## GeLiNaO4Zn [I-4]
r2SCAN+rVV10 results
average volume per atom: 11.7 Å³ per atom

## AuGaO2 [R-3m]
HSE06+D3 results
average volume per atom: 11.7 Å³ per atom

## La4Sb2Zn [I-42d]
r2SCAN+rVV10 results
calculated band gap: 0.00 eV

## CdCu2S4Si [I-42m]
DFT-HSE06 results
net spin moment: 0.00 μB/atom

## Pt3Te2 [R32]
r2SCAN+rVV10 results
enthalpy of formation: -0.24 eV/atom

## O3SbTl [P6322]
DFT-HSE06 results
calculated band gap: 3.23 eV

## BaZr4Ti22Tc24 [P4/mmm]
DFT-r2SCAN results
average volume per atom: 16.7 Å³ per atom

## BiO3Y3 [Pm-3n]
DFT-r2SCAN results
calculated band gap: 0.93 eV

## CaO8Ti4 [P-1]
r2SCAN+U+rVV10 results
calculated density: 3.50 g/cm^3
energy relative to competing phases: 91 meV per atom

## (001)-oriented Mg2MnN2 surface [C2/m]
r2SCAN+rVV10 results
remark: may be polar
specific surface energy: 0.99 J/m^2

## Ca2CsNaO10Re2 [P4/nmm]
DFT-r2SCAN results
modulus of elasticity in shear: 14 GPa
Young's modulus of elasticity: 37 GPa

## Cd2F7Pm [P-1], start: r²SCAN
GW (G₀W₀@r2SCAN) results
remark: 4f levels left out
calculated band gap: 6.85 eV

## Co2KNd2Si2 [I4/mmm]
r2SCAN+rVV10 results
enthalpy of formation: -0.49 eV/atom

## HfSb2 [C2/m]
DFT-r2SCAN results
modulus of elasticity in shear: 36 GPa
Young's modulus of elasticity: 95 GPa

## BaCrLiMgO12P2Tl [P-3]
r2SCAN+rVV10 results
calculated band gap: 2.38 eV

## (20-1)-oriented X1-Lu2O5Si surface
DFT-r2SCAN results
specific surface energy: 1.02 J/m^2

## (100)-oriented Ru3Th4 surface [I-43d]
DFT-r2SCAN results
remark: perhaps lowered by a distortion
specific surface energy: 1.28 J/m^2

## half-Heusler TiNiSn [F-43m], (100) surface, no spin
DFT-r2SCAN results
specific surface energy: 2.04 J/m^2

## (10-10)-oriented SV surface [P63/mmc]
DFT-r2SCAN results
IP: 4.92 eV

## BiLi2TeY [R-3m]
r2SCAN+D4 results
net spin moment: 0.00 μB/atom

## BiGeO6Ta [P312]
DFT-r2SCAN results
net spin moment: 0.00 μB/atom

## IrNbTa [Cmm2]
DFT-r2SCAN results
net spin moment: 0.00 μB/atom

## Ga10O14S [C2/m]
DFT-r2SCAN results
average volume per atom: 10.9 Å³ per atom

## (001)-oriented GeLaOs2Si surface [I4mm]
DFT-r2SCAN results
specific surface energy: 1.31 J/m^2

## AsBiO4 [I41/amd]
DD-RSH-CAM with spin-orbit coupling results
calculated energy by which the lowest direct gap exceeds the band gap with the DD-RSH-CAM functional: 0.06 eV

## Pt8Cu3Ag5 [R-3m]
r2SCAN+rVV10 results
incompressibility: 205 GPa

## F4LaRb [R-3m]
r2SCAN+U results
calculated density: 4.36 g/cm^3
energy relative to competing phases: 36 meV per atom

## Ni9Ir2Zn [P-3m1]
DFT-r2SCAN results
calculated density: 11.80 g/cm^3
energy relative to competing phases: 15 meV per atom
cohesion energy: 4.83 eV/atom
density of states at the Fermi energy: 1.06 per eV per atom

## Al6Os4SiZn [P1]
DFT-r2SCAN results
enthalpy of formation: -0.53 eV/atom

## (110)-oriented SeTe surface [P1]
r2SCAN+rVV10 results
specific surface energy: 0.24 J/m^2

## Sr2GaTaO6 [I4/m], Na on Sr's site
the study of a defect in DD-RSH-CAM (with r2SCAN's lattice and size correction) results
donor level below the CBM (DD-RSH-CAM): 5.52 eV
defect acceptor ionization energy EA − EV from DD-RSH-CAM: 1.54 eV
DD-RSH-CAM depth of the defect's deepest level from the nearer band edge: 1.54 eV

## Cu2La4O [I4/mmm]
r2SCAN+rVV10 results
elongation of the crystal's equilibrium form: 1.04
flatness of the equilibrium crystal shape: 1
area fraction of the dominant facet family in the Wulff shape: 28 %
average surface energy of the equilibrium crystal shape: 1.04 J/m^2
formation energy of a 5 nm nanoparticle: -0.730 eV/atom
sphericity of the Wulff shape: 0.97